Calculated properties

- gaseous ZnEt2(py), name: diethyl(pyridine)zinc: G0W0@ωB97X-D3(BJ)//ωB97X-D3(BJ) (remark: not checked against measurements) binding energy of occupied level 26 (counted from the highest, with levels of like energy grouped) 23.0 eV, binding energy of occupied level 27 (counted from the highest, with levels of like energy grouped) 24.8 eV, binding energy of occupied level 28 (counted from the highest, with levels of like energy grouped) 25.8 eV, binding energy of occupied level 29 (counted from the highest, with levels of like energy grouped) 29.7 eV